DFT results

compound  space group  system  method  remark  result
TaGeC2  P63mc  (10-10) surface, 5.6 Å film  r²SCAN+rVV10  doubtful  work function φ 5.10 eV
(100) SnSi2Ge3 surface  I-4m2  d_slab = 8.2 Å, hydrogen termination  HSE06@PBE  -  calculated E_g 1.49 eV
Ti4NbAl2C3  R3m  -  PET-MAD-S 1.6 (machine-learned potential)  -  Hill shear modulus 123.7 GPa; modulus of elasticity (Hill average) 293.9 GPa; C11 324.3 GPa; C12 75.98 GPa; C13 80.27 GPa; C33 290.9 GPa
BaLiTeF  P4/nmm  (100) surface, 6.7 Å film  rSCAN  doubtful: it includes the strain energy of another functional's geometry  surface energy per unit area 0.64 J m-2
NaAlSi  P4/nmm  neutral H_i center, 24 atoms per supercell  SCAN  doubtful: the average over energy may be far from the value at the Fermi level itself, and can even change the other way  electronic DOS in a window of about ±0.4 eV centered on the Fermi energy 0.139 states/eV per atom
AgAl  R-3m  -  optB88-vdW  doubtful  average band velocity magnitude at E_F 9.715 10⁵ m/s
IrCu2Al3  Cmmm  (010) surface, 6.3 Å film  GGA-PBEsol  -  electronic DOS in a window of about ±0.2 eV centered on the Fermi energy 0.366 states/eV per atom
1H-CaAlSi  -  -  r²SCAN  -  electronic DOS in a window of about ±0.4 eV centered on the Fermi energy 0.323 states/eV per atom
Bi2PCl2I  Pmn2_1  -  PBE+D3(BJ)  -  volume per atom 30.7 Å^3/atom
Hf4NbC5  I4/mmm  O_C center (next to 5 Hf and 1 Nb), x_O = 10%  PW91  -  electronic DOS in a window of about ±0.4 eV centered on the Fermi energy 0.227 states/eV per atom
(001) B1 CdSe surface  -  8.6 Å thin film  GGA-PBEsol  -  work function φ 5.14 eV
(110) VTiTaC3 surface  I4mm  6.5 Å thin film  GGA-PBEsol  -  calculated E_g 0.00 eV
MnFeGe4  I422  -  GGA-PBEsol  -  electronic DOS in a window of about ±0.2 eV centered on the Fermi energy 0.543 states/eV per atom; spin polarization near the Fermi level -23.63 %; max. atomic spin moment m_s 1.361 μ_B
InAlS3  R3c  Pb substituting for In, 1 in 6  GGA-PBE  doubtful  total magnetization of the cell 0.078 μ_B; max. atomic spin moment m_s 0.011 μ_B
Nb4CN2  I-4m2  neutral N interstitial, 35-atom cell  r²SCAN+SOC  -  electronic DOS in a window of about ±0.4 eV centered on the Fermi energy 0.395 states/eV per atom
(010) In2AlAs2Sb surface  Imm2  8.7 Å thin film  GGA-PBEsol  -  surface energy per unit area 0.57 J m-2